At the DD-PBE0 on HSE06 geometries level, a rhenium-for-gallium substitution (ReGa) in InGaZnO4 in P2/m (Ga and Zn ordered in rows, charge +2, spin 1, about Cs symmetry, nucleus: O with 1 Re at 1.96 Å and 3 In at 2.25 to 2.31 Å, 1.96 Å from the atom with the most spin) shows an isotropic ¹⁷O hyperfine coupling a of -2.28 MHz, an axial ¹⁷O hyperfine coupling b (A∥ = a + 2b) of 4.83 MHz, a quadrupole coupling eQVzz/h of ¹⁷O of -2.49 MHz and a net spin on the atom (in its Voronoi cell) of 0.117 electrons.

At the DD-PBE0 on HSE06 geometries level, a chromium-for-aluminum substitution (CrAl) in alpha-Al2O3 (charge -1, spin 2, about C1 symmetry, nucleus: O with 3 Al at 1.81 to 1.93 Å and 1 Cr at 2.17 Å, 2.17 Å from the atom with the most spin) shows an isotropic ¹⁷O hyperfine coupling a of -7.93 MHz, an axial ¹⁷O hyperfine coupling b (A∥ = a + 2b) of -1.05 MHz, a quadrupole coupling eQVzz/h of ¹⁷O of 2.69 MHz and a net spin on the atom (in its Voronoi cell) of 0.043 electrons.

According to DD-PBE0 on HSE06 geometries, Li on Mg's site next to N on O's site in MgO in Fm-3m (charge 0, spin 1, about C2v symmetry, nucleus: O with 6 Mg at 2.09 to 2.11 Å, 3.01 Å from the atom with the most spin, mean of 2 alike) has an isotropic ¹⁷O hyperfine coupling a of 1.34 MHz, an axial ¹⁷O hyperfine coupling b (A∥ = a + 2b) of -0.13 MHz, a quadrupole coupling eQVzz/h of ¹⁷O of -0.29 MHz and a net spin on the atom (in its Voronoi cell) of -0.003 electrons.

At the DD-PBE0 on HSE06 geometries level, a hydrogen–hafnium defect pair (H_i–Hf_Y) in C-type Y2O3 (charge -1, spin 1/2, on the Y site with 6 O at a mean 2.28 Å, about C1 symmetry, nucleus: O with 4 Y at 2.21 to 2.30 Å, 2.25 Å from the atom with the most spin) shows an isotropic ¹⁷O hyperfine coupling a of -15.0 MHz, an axial ¹⁷O hyperfine coupling b (A∥ = a + 2b) of -3.49 MHz and a net spin on the atom (in its Voronoi cell) of 0.065 electrons.

At the HSE06 level, a vacancy–sulfur defect pair (VO–SO) in α-quartz SiO2 in P3_221 (charge -1, spin 1/2, about C1 symmetry, nucleus: O with 2 Si at 1.58 to 1.68 Å, 3.8 Å from the atom with the most spin) (remark: a lower, rearranged state exists) shows an isotropic ¹⁷O hyperfine coupling a of -100 MHz, an axial ¹⁷O hyperfine coupling b (A∥ = a + 2b) of -7.54 MHz, a quadrupole coupling eQVzz/h of ¹⁷O of -5.21 MHz, a field-gradient asymmetry η of 0.26, a net spin on the atom (in its Voronoi cell) of 0.067 electrons and a net s spin on the atom (in its PAW sphere) of 0.011 electrons.

At the r²SCAN on HSE06 geometries level, Ga on Sn's site next to N on O's site in rutile SnO2 in P42/mnm (charge -1, spin 1/2, about C2v symmetry, nucleus: O with 3 Sn at 2.05 to 2.07 Å, 3.22 Å from the atom with the most spin, mean of 2 alike) (remark: in a test radical the isotropic part was over 25% off the all-electron value) shows an isotropic ¹⁷O hyperfine coupling a of 2.63 MHz and an axial ¹⁷O hyperfine coupling b (A∥ = a + 2b) of 0.32 MHz.

At the HSE06 level, F on O's site next to N on O's site in ZrSiO4 in I41/amd (charge -1, spin 1/2, about Cs symmetry, nucleus: O with 1 Si at 1.61 Å and 2 Zr at 2.15 to 2.18 Å, 2.15 Å from the atom with the most spin) (remark: this charge is never the stable one) shows an isotropic ¹⁷O hyperfine coupling a of 6.77 MHz, an axial ¹⁷O hyperfine coupling b (A∥ = a + 2b) of -2.27 MHz, a net spin on the atom (in its Voronoi cell) of 0.045 electrons, a net s spin on the atom (in its PAW sphere) of -0.001 electrons and a net p spin on the atom (in its PAW sphere) of 0.003 electrons.

At the PBEsol on HSE06 geometries level, C on O's site next to Lu on Hf's site in monoclinic HfO2 in P21/c (charge 0, spin 1/2, on the O site with 3 Hf at a mean 2.08 Å, about C1 symmetry, nucleus: O with 3 Hf at 2.05 to 2.09 Å, 2.76 Å from the atom with the most spin) shows an isotropic ¹⁷O hyperfine coupling a of -10.6 MHz, an axial ¹⁷O hyperfine coupling b (A∥ = a + 2b) of -5.00 MHz, a quadrupole coupling eQVzz/h of ¹⁷O of -0.69 MHz and a net spin on the atom (in its Voronoi cell) of 0.034 electrons.

According to HSE06, a scandium-for-germanium substitution (ScGe) in rutile GeO2 (charge 0, spin 1/2, about Cs symmetry, nucleus: O with 2 Ge at 1.82 to 1.84 Å and 1 Sc at 2.02 Å, 2.86 Å from the atom with the most spin, mean of 2 alike) has an isotropic ¹⁷O hyperfine coupling a of -3.06 MHz, an axial ¹⁷O hyperfine coupling b (A∥ = a + 2b) of -3.43 MHz, a net spin on the atom (in its Voronoi cell) of 0.017 electrons, a net s spin on the atom (in its PAW sphere) of 0.001 electrons and a net p spin on the atom (in its PAW sphere) of 0.016 electrons.

At the r²SCAN on HSE06 geometries level, a rhodium-for-hafnium substitution (RhHf) in ordered Hf0.5Zr0.5O2 in Pc (polar orthorhombic phase, Hf and Zr in alternate (001) planes, charge -2, spin 1/2, about C1 symmetry, nucleus: O with 2 Zr at 2.05 to 2.17 Å and 1 Hf at 2.09 Å, 2.64 Å from the atom with the most spin) (remark: in a test radical the isotropic part was over 25% off the all-electron value) shows an isotropic ¹⁷O hyperfine coupling a of -24.2 MHz and an axial ¹⁷O hyperfine coupling b (A∥ = a + 2b) of -4.74 MHz.

At the PBEsol on HSE06 geometries level, an osmium-for-indium substitution (OsIn) in bixbyite In2O3 (charge +2, spin 3/2, on the In site with 6 O at a mean 2.18 Å, about S6 symmetry, nucleus: O with 1 Os at 1.97 Å and 3 In at 2.24 to 2.33 Å, 1.97 Å from the atom with the most spin, mean of 6 alike) shows an isotropic ¹⁷O hyperfine coupling a of -2.03 MHz, an axial ¹⁷O hyperfine coupling b (A∥ = a + 2b) of 2.89 MHz, a quadrupole coupling eQVzz/h of ¹⁷O of -2.98 MHz and a net spin on the atom (in its Voronoi cell) of 0.122 electrons.

According to r²SCAN on HSE06 geometries, a tungsten-for-titanium substitution (WTi) in rutile TiO2 in P4_2/mnm (charge 0, spin 1, about Cs symmetry, nucleus: O with 1 W at 1.94 Å and 2 Ti at 1.96 to 2.06 Å, 2.06 Å from the atom with the most spin) (remark: in a test radical the isotropic part was over 25% off the all-electron value) has an isotropic ¹⁷O hyperfine coupling a of 1.70 MHz and an axial ¹⁷O hyperfine coupling b (A∥ = a + 2b) of -1.32 MHz.

At the DD-PBE0 on HSE06 geometries level, a titanium-for-hafnium substitution (TiHf) in hafnon (HfSiO4) (charge -1, spin 1/2, about D2d symmetry, nucleus: O with 1 Si at 1.62 Å and 2 Hf at 2.12 to 2.25 Å, 4.05 Å from the atom with the most spin, mean of 8 alike) shows an isotropic ¹⁷O hyperfine coupling a of -0.21 MHz, an axial ¹⁷O hyperfine coupling b (A∥ = a + 2b) of -0.19 MHz and a net spin on the atom (in its Voronoi cell) of 0.000 electrons.

At the r²SCAN on HSE06 geometries level, a silver-for-titanium substitution (AgTi) in antiferrodistortive SrTiO3 (charge -1, spin 1, about C1 symmetry, nucleus: O with 1 Ti at 1.88 Å, 1 Ag at 2.08 Å and 4 Sr at 2.59 to 2.92 Å, 2.08 Å from the atom with the most spin, mean of 3 alike) (remark: some of the distortion may be the host's own; in a test radical the isotropic part was over 25% off the all-electron value) shows an isotropic ¹⁷O hyperfine coupling a of -40.7 MHz and an axial ¹⁷O hyperfine coupling b (A∥ = a + 2b) of -14.5 MHz.

At the PBEsol on HSE06 geometries level, In on Zr's site in monoclinic ZrO2 in P21/c (charge +1, spin 1, about C1 symmetry, nucleus: O with 3 Zr at 2.05 to 2.18 Å, 2.7 Å from the atom with the most spin) (remark: a lower, rearranged state exists) shows an isotropic ¹⁷O hyperfine coupling a of -3.66 MHz, an axial ¹⁷O hyperfine coupling b (A∥ = a + 2b) of -8.44 MHz, a quadrupole coupling eQVzz/h of ¹⁷O of -1.83 MHz and a net spin on the atom (in its Voronoi cell) of 0.109 electrons.

According to HSE06, a cobalt-for-lanthanum substitution (CoLa) in hexagonal La2O3 in P-3m1 (charge 0, spin 2, about Cs symmetry, nucleus: O with 1 Co at 1.83 Å and 3 La at 2.54 to 2.61 Å, 1.83 Å from the atom with the most spin, mean of 2 alike) has an isotropic ¹⁷O hyperfine coupling a of -12.9 MHz, an axial ¹⁷O hyperfine coupling b (A∥ = a + 2b) of -2.01 MHz, a quadrupole coupling eQVzz/h of ¹⁷O of -2.10 MHz, a field-gradient asymmetry η of 0.19, a net spin on the atom (in its Voronoi cell) of 0.264 electrons and a net s spin on the atom (in its PAW sphere) of 0.007 electrons.

According to r²SCAN on HSE06 geometries, a tellurium–oxygen defect pair (TeP–OP) in zinc-blende GaP in F-43m (charge +1, spin 1/2, about C1 symmetry, nucleus: O with 3 Ga at 1.95 to 2.02 Å, part of the defect, 2.93 Å from the atom with the most spin) (remark: this charge is never the stable one; in a test radical the isotropic part was over 25% off the all-electron value) has an isotropic ¹⁷O hyperfine coupling a of -178 MHz and an axial ¹⁷O hyperfine coupling b (A∥ = a + 2b) of -6.93 MHz.

At the DD-PBE0 on HSE06 geometries level, a sulfur–lithium defect pair (SO–LiZn) in wurtzite ZnO in P6_3mc (charge 0, spin 1/2, about Cs symmetry, nucleus: O with 4 Zn at 1.95 to 1.99 Å, 3.29 Å from the atom with the most spin, mean of 2 alike) (remark: this charge is never the stable one) shows an isotropic ¹⁷O hyperfine coupling a of -2.51 MHz, an axial ¹⁷O hyperfine coupling b (A∥ = a + 2b) of -4.19 MHz, a quadrupole coupling eQVzz/h of ¹⁷O of -0.81 MHz and a net spin on the atom (in its Voronoi cell) of 0.023 electrons.

According to DD-PBE0 on HSE06 geometries, an iron–fluorine defect pair (FeGa–FO) in monoclinic Ga2O3 (charge 0, spin 2, on the O site with 3 Ga at a mean 1.91 Å and the Ga site with 6 O at a mean 2.00 Å, about C1 symmetry, nucleus: O with 3 Ga at 1.86 to 2.01 Å and 1 Fe at 2.19 Å, 2.19 Å from the atom with the most spin, mean of 2 alike) has an isotropic ¹⁷O hyperfine coupling a of -9.21 MHz, an axial ¹⁷O hyperfine coupling b (A∥ = a + 2b) of -1.73 MHz and a net spin on the atom (in its Voronoi cell) of 0.041 electrons.